Task: estimate the DFT-HSE06 result for the (100) surface of La2Pd2Sn (space group P4/mbm) (7.8 Å film).
Answer: calculated electronic band gap 0.0 eV

Task: estimate the r2SCAN0 result for SrAgAuSnS4 (space group C2).
Answer: calculated electronic band gap 2.3 eV

Q: What does mBEEF give for Cs2HgF6 (110) (space group Fm-3m, #225) (9.6 Å film)?
A: The calculated electronic band gap is 0.0 eV.

Task: estimate the DFT-HSE06 result for TiWN2 (11-20) (space group P3m1, #156) (6.1 Å film).
Answer: calculated electronic band gap 0.0 eV

Task: estimate the r2SCAN+SOC result for the (110) surface of Ta4NbIr5 (space group P4/mmm) (8.1 Å film).
Answer: calculated electronic band gap 0.0 eV

Q: What does DFT-HSE06 give for the (100) surface of Ru2CuAl3 (space group P4/nmm) (8.5 Å film)?
A: The calculated electronic band gap is 0.0 eV.

Q: What does HISS give for Zr2N2O (100) (space group I4/mmm, #139) (12.0 Å film)?
A: The calculated electronic band gap is 3.7 eV.

Task: estimate the HISS result for Fe2CoPtB2 (110) (space group Fmm2, #42) (3.7 Å film).
Answer: calculated electronic band gap 0.0 eV

Task: estimate the DFT-HSE06 result for Sc4PdAg3 (110) (space group P4/mmm, #123) (11.8 Å film).
Answer: calculated electronic band gap 0.0 eV

Task: estimate the DFT-r2SCAN result for ZrNb3Ta2Au4 (space group Amm2, #38).
Answer: calculated electronic band gap 0.0 eV

Q: What does DFT-HSE06 give for the (100) surface of GaAlAsSb (space group Pmm2) (10.5 Å film)?
A: The calculated electronic band gap is 1.0 eV.

Q: What does HISS give for the (101) surface of YHf4Ru5 (space group P4/mmm) (12.7 Å film)?
A: The calculated electronic band gap is 0.0 eV.

Q: What does DFT (LDA) give for a (100)-oriented slab of Ag5Al3 (about 9 Å thick ({103} on the underlying tetragonal axes))?
A: The calculated electronic band gap is 0.0 eV.

Task: estimate the HSEsol result for copper aluminium diselenide (11-20) (space group R3m, #160) (5.9 Å film).
Answer: calculated electronic band gap 0.9 eV
Measurements on bulk CuAlSe2 (chalcopyrite, I-42d) find a band gap of 2.7 eV (direct).

Task: estimate the DFT-HSE06 result for ScNiZnAl (space group Imm2, #44).
Answer: calculated electronic band gap 0.0 eV

Task: estimate the DFT (LDA) result for HfZrC (space group P3m1, #156).
Answer: calculated electronic band gap 0.0 eV